DFT results

Crystal	Case	Functional	Remark	Result
single Ni adatom on hydroxylated α-Al2O3(0001), with 15.3 bridging OH per nm²	unreacted adsorbed state	HSE06+D3(BJ)//r2SCAN+rVV10	the same calculation in r2SCAN+rVV10 missed its lab check	binding energy against the free atom (positive if bound) 1.02 eV
adsorbate-free Si(001)-(2×1)	reaction BH3(g) → BH2* + H* (dissociative adsorption) at neighbouring atoms of two dimers in one row (bare Si and bare Si), cell cross-section 2.36 nm² parallel to the surface	rev-vdW-DF2//r2SCAN+rVV10	not checked against measurements; the path was followed in a higher electronic state	reaction energy (from the separated reactants to the product) -1.68 eV
InGaZnO$_4$ in a low-density amorphous state at 5.53 g/cm³	In atom (bonded to 5 O; 3.62 Å from the defect) at interstitial H (charge +1; as a hydroxyl; nearest metals Zn at 2.4 Å, Zn at 2.4 Å, Zn at 2.4 Å, Ga at 2.4 Å and In at 2.7 Å)	HSE06 on r2SCAN geometries	such values missed their lab check, which had only other elements; a learned potential made the glass	quadrupole coupling C_Q of ¹¹⁵In 232 MHz
a-SiO$_2$ (4.1 OH/nm²)	band of the bend of OH bonded to Si (mixed with the Si-O stretch of OH bonded to Si; one mode per cell) at the reacting site before the step O-H* + (O)2HfCl2* → (O)3HfCl* + HCl (earlier: HfCl4 binds at O-H and loses Cl as HCl, then the grafted group loses Cl as HCl to another O-H), cell covering 1.5 square nanometres	r2SCAN+rVV10	such values missed their lab check in r2SCAN+rVV10; one small patch, and a learned potential made the glass	harmonic wavenumber 898 cm-1